{"formula": "hydroxylated α-cristobalite SiO₂(101) (single silanols, 4.9 OH/nm²)", "case": "band of the rock of CH3 bonded to Si (the lower in wavenumber of 2 such; 3 modes per cell) at the reacting site after the step O-H* + SiMe3(NC4H8) → O-SiMe2(NC4H8)* + CH4, 1.6 nm² cell", "xc": "rev-vdW-DF2", "remark": "not checked against measurements; the product may have lower forms; less sure, as it couples to atoms that were held", "infrared intensity (per cell, field normal to the surface) [km/mol]": 7.3}